DFT results

With vdW-DF-C09, we obtain for Nᵢ⁰ in Y₅Si₃ (space group I4/mcm, No. 140) (supercell size: 32 atoms, chemical potential limit: Y-rich) (remark: doubtful: it includes the strain energy of another functional's geometry) a defect formation energy of -3.62 eV.

With MACE-MPA-0 (machine-learned potential), we obtain for Cᵢ⁰ in ZrHfCS (space group P-6m2, No. 187) (32-atom host supercell, chemical potentials taken from the elemental phases) a defect formation energy of 2.37 eV.

Calculations on Ga(Nb)⁰ in GaZn₃Nb₂ (space group R-3m, No. 166) (24-atom host supercell, chemical potentials taken from the elemental phases) with PET-OMAD-S (machine-learned potential) yield a defect formation energy of 1.62 eV.

With DFT (PBEsol), we obtain for V(Ni)⁰ in nickel (Ni) (27-atom host supercell, chemical potentials taken from the elemental phases) a defect formation energy of 1.74 eV. As measured, Ni (Fm-3m) has a vacancy formation energy of 1.8 eV (monovacancy formation enthalpy, positron annihilation).

Calculations on V(Zn)⁰ in a sheet of zinc bromide (ZnBr₂) (supercell size: 36 atoms, chemical potential limit: Zn-rich) with DFT (r2SCAN) yield a defect formation energy of 4.62 eV.

With DFT (LDA), we obtain for a neutral In vacancy (next to 4 Ag and 4 In) in Sr3Ag8In3 (space group C2/m) (28-atom cell, from the pure elements) (remark: doubtful: it includes the strain energy of another functional's geometry) a defect formation energy of 1.51 eV.

Calculations on a neutral As-on-P antisite in Ca2MgPAs (space group Cmc21) (30-atom cell, from the pure elements) with DFT (LDA) (remark: doubtful: it includes the strain energy of another functional's geometry) yield a defect formation energy of -0.10 eV.

Calculations on a neutral Ti-on-Al antisite (site 2 of 3) in Ti6CuAl5 (space group Cmmm) (36-atom cell, from the pure elements) with hybrid DFT (HSE06) (remark: doubtful: it includes the strain energy of another functional's geometry) yield a defect formation energy of 1.55 eV.

With DFT (PBEsol), we obtain for V(Rh)⁰ in In₃AuRh₂Y₃ (space group P31m, No. 157) (27-atom host supercell, chemical potentials taken from the elemental phases) a defect formation energy of 1.60 eV.

With DFT (r2SCAN), we obtain for V(Se)⁰ (site 1 of 3) in Cs₂GeSe₄ (space group P-1, No. 2) (28-atom host supercell, chemical potentials taken from the elemental phases) a defect formation energy of 1.43 eV.

Calculations on a neutral Ta vacancy in TaNb6 (space group I4/mmm) (35-atom cell, Ta-rich) with PET-OMat-S (machine-learned potential) yield a defect formation energy of 2.66 eV.

Calculations on a neutral Si vacancy (site 7 of 8) in SnGeSi4 (space group P3m1) (36-atom cell, from the pure elements) with DFT (r2SCAN) yield a defect formation energy of 1.35 eV.

Calculations on V(Sb)⁰ (site 4 of 4) in ordered GaAs₀.₅Sb₀.₅ (space group P1, No. 1) (48-atom host supercell, chemical potentials taken from the elemental phases) with DFT (PBEsol) (remark: doubtful) yield a defect formation energy of 2.12 eV.

With r²SCAN+D3(BJ), we obtain for V(La)⁰ (7-fold site) in Sn₂Zn₂La₃ (space group Immm, No. 71) (35-atom host supercell, chemical potentials taken from the elemental phases) a defect formation energy of 3.05 eV.

Calculations on a neutral Ta-on-Ga antisite in GaTaO4 (space group I41md) (48-atom cell, from the pure elements) with DFT (PBEsol) yield a defect formation energy of -1.54 eV.

With MACE-MPA-0 (machine-learned potential), we obtain for Hᵢ⁰ in Cr₂MnGeS₆ (space group R3, No. 146) (30-atom host supercell, chemical potentials taken from the elemental phases) a defect formation energy of 0.33 eV.

Calculations on Ni(Sb)⁰ in Ni₆Sb (space group P4/mmm, No. 123) (supercell size: 28 atoms, chemical potential limit: Sb-rich) with MACE-MPA-0 (machine-learned potential) yield a defect formation energy of 1.58 eV.

With DFT (r2SCAN), we obtain for V(Sb)⁰ (site 5 of 6) in Al₅InSb₆ (space group Pm, No. 6) (24-atom host supercell, chemical potentials taken from the elemental phases) a defect formation energy of 3.87 eV.

With vdW-DF, we obtain for P(Zn)⁰ in Zn₃BaP₃ (space group Pm-3n, No. 223) (28-atom host supercell, chemical potentials taken from the elemental phases) (remark: doubtful: it includes the strain energy of another functional's geometry) a defect formation energy of 0.50 eV.

Calculations on Nᵢ⁰ in In₃Ti₅ (space group P6₃/mcm, No. 193) (supercell size: 32 atoms, chemical potential limit: In-rich) with DFT (LDA) (remark: doubtful: it includes the strain energy of another functional's geometry) yield a defect formation energy of -5.16 eV.

Calculations on Al(Ga)⁰ in ordered HfGa₀.₅Al₁.₅ (space group R-3m, No. 166) (24-atom host supercell, chemical potentials taken from the elemental phases) with TM (remark: doubtful: it includes the strain energy of another functional's geometry) yield a defect formation energy of 0.17 eV.

Calculations on In(As)⁰ (site 2 of 4) in AlIn₂PAs₂ (space group P3m1, No. 156) (48-atom host supercell, chemical potentials taken from the elemental phases) with mBEEF (remark: doubtful: it includes the strain energy of another functional's geometry) yield a defect formation energy of 3.01 eV.

Calculations on v(Te)⁰ (next to 3 Cr and 1 In) in VCr₃InTe₈ (space group R3m, No. 160) (26-atom host supercell, chemical potentials taken from the elemental phases) with DFT (PBEsol) yield a defect formation energy of 1.57 eV.

Calculations on V(P)⁰ (next to 2 Al and 2 In) in ordered In₀.₄Al₀.₆P (space group I-4m2, No. 119) (30-atom host supercell, chemical potentials taken from the elemental phases) with TPSS (remark: doubtful: it includes the strain energy of another functional's geometry) yield a defect formation energy of 3.21 eV.